formula; symmetry; system; method; remark; result
polar orthorhombic (Pca21) ZrO2 with Pb on 9.38% of the cation sites and compensating vacancies on 4.69% of the O sites; -; stress-free, one quasi-random Zr29Pb3O61 cell, lowest unconstrained path found for polarization reversal in 32 formula units; r2SCAN+rVV10; -; "V_TS per cation 34.23 Å^3; calculated energy gap (at the transition state) 3.2 eV"
amorphous InGaZnO4 quenched at 270 K/ps; -; "O atom (bonded to 1 In, 2 Ga and 1 Zn; to 1 In and 2 Ga without the defect; 3.67 Å from the defect) at an O vacancy holding one H (charge -1; as H on metal; the missing O was bonded to 1 In, 1 Ga and 2 Zn; nearest metals Ga at 1.9 Å, Zn at 2.1 Å, In at 2.3 Å, Ga at 2.4 Å and Zn at 2.5 Å)"; r2SCAN; "such values missed their lab check; a learned potential made the glass; metals trap two of the electrons, and in HSE06 such forms are almost never as stable as charge +1"; "nuclear quadrupole coupling constant C_Q of ¹⁷O 2.14 MHz; quadrupolar asymmetry 0.88"
Co(CO)2(NO)(ads) on Co(0001); -; -; rev-vdW-DF2; some starts fell apart, so it may be short-lived; "q_Bader(ads) -0.52 e; ΔΦ (after minus before adsorption) at one adsorbate per 0.85 nm² 0.33 eV; largest harmonic frequency of the adsorbed species 1845 1/cm"
pair of neutral Sn and Cs atoms in vacuum; -; lowest electronic state found, head-on collision, by centre-of-mass energy; scalar-relativistic LDA; not checked against measurements; "r_min(E = 1 eV) 2.385 Å; r_min(E = 3 eV) 2.201 Å; r_min(E = 10 eV) 1.920 Å; r_min(E = 30 eV) 1.623 Å; r_min(E = 100 eV) 1.286 Å; r_min(E = 300 eV) 1.009 Å"
Mo(CO)⁻ + PH3 channel of dissociative attachment to Mo(CO)(PH3) in the gas phase; -; -; B2GP-PLYP-D3(BJ)//ωB97X-D3(BJ); "not checked against measurements; a ground state's spin is unsure; the neutral has a lower form"; thermodynamic threshold energy at 0 K 0.74 eV
monoclinic ZrO2; P21/c; Si on Zr's site, net spin 1 μB at charge +1 and 0 μB at charge 0, in a metastable form at charge +1; HSE06; "from an extrapolated curve; such values missed their lab check"; "relaxation energy in charge state +1, from the equilibrium geometry of charge state 0 1.18 eV; Huang–Rhys factor in charge state +1, starting from the geometry of charge state 0 29"
amorphous ternary oxide containing gallium and zinc in a mole ratio of 2 to 1; -; "O atom (bonded to 3 Ga; 3.89 Å from the defect) at interstitial H (charge -1; as a hydroxyl; nearest metals Ga at 2.5 Å, Ga at 2.5 Å, Zn at 2.9 Å, Ga at 3.0 Å and Ga at 3.2 Å)"; r2SCAN; "not checked against measurements; a learned potential made the glass; metals trap two of the electrons, and in HSE06 such forms are almost never as stable as charge +1; includes a lasting rearrangement of the glass; without the cell's charged background, about 0.2 eV higher per unit of positive charge; with the core hole its sign may differ"; "initial-state O 1s core-level shift (CLS) from the mean O binding energy in the defect-free film 0.58 eV; initial-state contribution to the O 1s binding energy shift, referenced to the same atom with no defect present 0.01 eV"
an O vacancy near the interface of amorphous Al2O3 on amorphous In3GaZn2O8; -; 0.1 Å into the amorphous In3GaZn2O8 from interface 1, at a site bonded to 1 Al + 1 Ga + 1 In; HISS; "one site in one model; one charge is only metastable; a lower structure may be missing; the same calculation in HSE06 missed its lab check"; thermodynamic transition level ε(+2/+1) relative to the valence band maximum of amorphous In3GaZn2O8 4.36 eV
second transition state in the aqueous cleavage of the Si-H bond of Si(SiH3)(OH)2-H (a cluster model of silicon) by HF; -; "3 further explicit waters, etchant at 1 mol/L, associative path; at this point: Si-H breaks and H transfer"; ωB97M-V/SMD//B3LYP-D4; -; "WBI of the Si–H bond to the leaving group 0.35; IAO charge on the central Si atom 1.46 e; IAO charge q(H) of the leaving atom -0.27 e"
gaseous GaBr2I; -; name: dibromoiodogallium; binary-encounter-Bethe (BEB) theory on Hartree-Fock orbitals with an ωB97M-V threshold; not checked against measurements; "total electron-impact ionization cross section at 12 eV 0.674 Å²; total electron-impact ionization cross section at 15 eV 3.31 Å²; total electron-impact ionization cross section at 20 eV 7.34 Å²; total electron-impact ionization cross section at 30 eV 11.9 Å²; total electron-impact ionization cross section at 50 eV 14.8 Å²; total electron-impact ionization cross section at 70 eV 15.0 Å²"
gaseous TiF4(NHMe2); -; name: (dimethylamine)tetrafluorotitanium; ωB97M-V//ωB97X-D3(BJ); -; "N 2p component of the MO emptied upon vertical ionization 56 %; H 1s component of the MO emptied upon vertical ionization 17 %; C 2p component of the MO emptied upon vertical ionization 9 %; F 2p component of the MO emptied upon vertical ionization 9 %; √⟨r²⟩ of the orbital emptied upon vertical ionization 1.7 Å"
bare Mo(110) slab; -; "reaction [C6H5N]H* + MoO2Cl2 → [C6H5N]MoO2Cl* + HCl at a full inhibitor layer of aniline (bound by aniline → C6H6N* + ½ H2; 2.6 per nm²), 1.54 nm² cell"; rev-vdW-DF2//r2SCAN+rVV10; "not checked against measurements; the adsorbed precursor is ionized, so this holds only at about one per cell"; E_TS − E_IS, with the adsorbed state as initial state (IS) 1.59 eV
amorphous In-Ga-Zn oxide (In:Ga:Zn = 1:1:2); -; "O atom (bonded to 1 In and 2 Zn; 3.94 Å from the defect) at interstitial H (charge +1; as a hydroxyl; nearest metals Ga at 2.4 Å, Ga at 2.6 Å, In at 2.8 Å, Zn at 3.1 Å and In at 3.3 Å)"; LAK on r2SCAN geometries; "such values missed their lab check; a learned potential made the glass"; nuclear quadrupole coupling constant C_Q of ¹⁷O 3.51 MHz
R-stacked bilayer H-MoTe2 in the AbA BcB configuration; -; at +1% biaxial strain, sites lettered from the bottom, anions in capitals; r2SCAN+rVV10; not checked against measurements; "distance from the top atomic plane of the lower layer to the bottom atomic plane of the upper layer 3.541 Å; potential step (top vacuum minus bottom vacuum) -57.2 mV; wavenumber of the rigid-layer shear mode 14.8 1/cm; interlayer breathing frequency ω_LB in the rigid-layer model 23.6 1/cm; energy splitting of the two highest occupied bands at K 64 meV; interlayer electrostatic potential difference (top minus bottom, averaged over each layer's atoms) -54.6 mV"
dangling bond of N3≡Si• type near the Si3N4 interface with both polar faces of Al0.25Ga0.75N; -; 5.1 Å into the amorphous Si3N4 from interface 2, the N face, (000-1), of Al0.25Ga0.75N against Si3N4, total charge 0, reaction: Si• + HF → Si-F + H; LC-ωPBE; "one path at one site in one model; not checked against measurements"; "energy of the final state with respect to the neutral dangling bond plus free HF -0.51 eV; reaction energy from isolated reactants to isolated products -0.72 eV"
Ir(acac)3/purge/O3/purge/H2/purge recipe for thermal ALD of Ir on Ir(111); -; doses: 10 Pa for 2 s then 100 Pa for 10 s then 100 Pa for 10 s, with 5 s purges, acac: acetylacetonate; a mean-field microkinetic model on r2SCAN+rVV10//rev-vdW-DF2 (worse than guessing on published processes); "this model missed its lab check; the model has no sink for the precursor's carbon, so any that stays limits growth; no growth of Ir; that may be false, as this functional puts deposition too far uphill"; net number of Ir atoms deposited per unit area per cycle at 100 °C 0.14 atoms/nm²
[Al(NMe2)3]2 adsorbed on α-cristobalite SiO2(101) with 4.9 single silanols per nm²; -; coverage 0.61 per nm², intact; r2SCAN+rVV10; -; "min. d(H···N), H-bond with surface O-H as the donor 1.62 Å; largest change in Al-N bond length on adsorption 0.058 Å; largest change in C-N bond length on adsorption 0.029 Å"
solid Zn(C14H28N3OS)2 (C14H28N3OS has SMILES CC(C)N(C(=O)N=C([S-])N(C(C)C)C(C)C)C(C)C); -; molecular crystal, space group P21, 2 formula units per primitive cell; r2SCAN-D4//rev-vdW-DF2; "the same calculation in rev-vdW-DF2 missed its lab check on differences between like compounds; melting and decomposition are ignored; this method overstates metal-organics' vapor pressures, on average over tenfold; a very soft mode may overstate the entropy and pressure"; "log10(p_vap/Pa) at 25 °C -6.9; log10(p_vap/Pa) at 200 °C 3.1; log10(p_vap/Pa) at 250 °C 4.7; log10(p_vap/Pa) at 300 °C 6.1; T_sub at a vapor pressure of 1 Torr 447 K"
the reactant complex of the gas-phase insertion WOCl4 + SiH2 → WO(SiH2Cl)Cl3; -; singlet; ωB97X-D3(BJ); -; "entropy difference ΔS vs. free reactants (298 K, 1 bar) -149.6 J/(mol K); length of the additional W-H bond between the two reactants 2.07 Å; MBO(W–H) for the additional bond between reactants 1 and 2 0.28; sum of Hirshfeld charges on the atoms of the first reactant 0.11 e"
Si2H6 on Si-terminated C54 TiSi2(111) with a preadsorbed chlorine density of 10.3 × 10¹⁴ atoms/cm²; -; 1.36 nm² cell; rev-vdW-DF2; "the surface itself rearranges; the layer rearranges into a lower form than its reference; an adsorbed state may be short-lived; it may split as it lands; the layer has a lower arrangement that the search missed; may include a further rebuilding of the surface"; "q_Bader(ads) 0.01 e; adsorption-induced work function shift Δφ 0.01 eV; largest harmonic frequency of the adsorbed species 2167 1/cm"
amorphous Si3N4 with 4.3 NH2 and 4.3 NH per nm²; -; "reaction N-H* + Ru(EtCp)2 → N-Ru(EtCp)* + EtCpH (Ru(EtCp)2 = bis(ethylcyclopentadienyl)ruthenium) at a full inhibitor layer of pivalic acid (bound by tBuCOOH + NH2* → C5H9O2* + NH3; 3.4 per nm²), 1.16 nm² cell, gas at 10 Pa"; transition-state theory on optB88-vdW//r2SCAN+rVV10; "not checked against measurements; a structure isn't fully relaxed; from a constrained structure, not a true saddle; its edge-sharing tetrahedra may be unusually reactive; one patch of a glass that a learned potential made; the slab has a lower form; with estimated vibrations"; log10[k(250 °C)/s⁻¹] for the adsorbed precursor state reacting -80.2
amorphous In-Ga-Zn-O (In:Ga:Zn = 2:1:1); -; "O atom (bonded to 2 In, 1 Ga and 1 Zn; to 3 In and 1 Ga without the defect; 2.55 Å from the defect) at interstitial H (charge -1; as H on metal; nearest metals Zn at 1.6 Å, Zn at 1.7 Å, In at 2.6 Å, Ga at 2.9 Å and Zn at 3.2 Å)"; r2SCAN; "such values missed their lab check; a learned potential made the glass; usually not the lowest form at this charge; includes a lasting rearrangement of the glass; the sign means little, as η is near 1"; "nuclear quadrupole coupling constant C_Q of ¹⁷O 1.64 MHz; quadrupolar asymmetry 0.96"
Al_Hf substitutional defect in an Pt(111)/amorphous HfO2/Pt(111) metal-insulator-metal stack; -; 3.1 Å from the electrode's outer plane at interface 1, in the amorphous HfO2, at a site bonded to 6 O, 9.9×10¹³ per cm²; r2SCAN; "one site in one model; only its sign was checked against measurements"; ΔΦ_e, positive for increasing effective work function 0.17 eV
bare W(110) slab; -; "H2 adsorbed on a full inhibitor layer of acetic acid (bound by AcOH → C2H3O2* + ½ H2; 7.4 per nm²), 1.48 nm² cell"; optB88-vdW//r2SCAN+rVV10; r2SCAN+rVV10 missed its lab check on layers' densities and losses; molecular adsorption energy, E(surface + molecule) − E(surface) − E(molecule) -0.06 eV
fluorinated α-Al2O3(0001), θ(F) = 15.3 nm⁻²; -; ligand transfer F* + AlCl3 → Cl* + AlFCl2, which hands Cl to a top Al atom (originally bonded to 3 O and 3 F), 1.37 nm² cell; rev-vdW-DF2//r2SCAN+rVV10; "r2SCAN+rVV10 missed its lab check on barriers; a surface atom is also pulled from its site"; "forward activation barrier starting from the adsorbed reactant 1.45 eV; saddle-point energy relative to the separated reactants 1.14 eV; reverse activation barrier relative to the adsorbed products 0.38 eV"
antipolar orthorhombic (Pbca) Hf0.5Zr0.5O2 with Ga on 6.25% of the cation sites and compensating vacancies on 1.56% of the O sites; -; clamped to the polar phase's (111) plane at +3% biaxial strain, in its own lowest orientation, one quasi-random Hf15Zr15Ga2O63 cell; r2SCAN+rVV10; not checked against measurements; "pseudocubic short-axis length 5.077 Å; b_pc (a_pc ≤ b_pc ≤ c_pc) 5.123 Å; longest pseudocubic axis 5.277 Å"
tetragonal (P42/nmc) HfO2 with Mg on 6.25% of the cation sites and compensating vacancies on 3.12% of the O sites; -; clamped to the polar phase's (001) plane at +2% biaxial strain, in its own lowest orientation, one quasi-random Hf30Mg2O62 cell; r2SCAN+rVV10; the tetragonal cell is distorted, and is tetragonal only on average; "crystal density 9.741 g/cc; effective frequency of the polar phonons 208 1/cm"
bixbyite In2O3; Ia-3; C on O's site next to interstitial H, charge +1, C1 symmetry, local vibrational mode: the 2nd highest of 6, a bend or wag of H across its bond to C; PBEsol at r2SCAN's lattice; -; harmonic vibrational frequency 1189 1/cm
zincblende SiC; -; Co_C defect, charge +1, Co relaxed off the site, like an interstitial beside a vacancy, no free-carrier scattering; HSE06 (partly with r2SCAN force constants) + T-matrix and Boltzmann transport; "the same calculation in r2SCAN missed its lab check on dopants that give free carriers; the defect's scattering is probably a little low; may not be converged in the phonon mesh; from a small supercell, whose images affect the defect strongly; rough, as a distortion around the defect is nearly unstable"; "lattice thermal conductivity (LTC) with 1 × 10^17 defects/cm^3 at T = 300 K 538 W/mK; phonon thermal conductivity at 300 K and a defect density of 1 × 10¹⁸ cm⁻³ 515 W/mK; lattice thermal conductivity κ_l (300 K, 1e19 defects/cm³) 387 W/mK; 300 K lattice thermal conductivity at a defect density of 1E20 cm-3 158 W/mK"
surface reaction Ti(NH2)Cl(ads) → Ti(HCl)(NH)(ads) on TiN(100) with N/Ti termination; -; -; harmonic transition-state theory on r2SCAN+rVV10//rev-vdW-DF2; the same calculation in rev-vdW-DF2 missed its lab check on barriers; "decadic logarithm of the forward rate coefficient in s⁻¹ at 200 °C -20.4; decadic logarithm of the forward rate coefficient in s⁻¹ at 300 °C -14.2; decadic logarithm of the forward rate coefficient in s⁻¹ at 400 °C -9.9; common logarithm of the rate constant of the back reaction in s⁻¹ at 300 °C 12.0"
reaction CoH(PF3)4(g) + 2 SiH4(g) → CoSi2(s) + 4 PF3(g) + 9/2 H2(g); -; -; r2SCAN+rVV10//rev-vdW-DF2; this method missed its lab check, putting depositions too far uphill; "ΔE_elec of reaction 1.22 eV; reaction Gibbs energy at 200 °C with all gaseous species at partial pressures of 1 bar -2.72 eV; reaction Gibbs energy at 300 °C with all gaseous species at partial pressures of 1 bar -3.45 eV; reaction Gibbs energy at 400 °C with all gaseous species at partial pressures of 1 bar -4.19 eV"
V_O in the m-HfO2(010)/W(110) stack (two W(110) electrodes, O excess of 5.6 nm⁻²); -; 1.8 Å from the electrode's outer plane at interface 1, at a site bonded to 2 Hf + 2 W, 9.4×10¹³ per cm²; HSE06; "one site in one model; includes a wider rearrangement of the stack; not checked against measurements"; "E_form (E_F = electrode Fermi level, μ referenced to molecular O2) 4.69 eV; scavenging energy for moving this site's O to an interstitial site inside the electrode (negative = favourable) 5.25 eV; reaction energy for moving this site's oxygen atom to the nearer interface (negative = exothermic) 0.91 eV"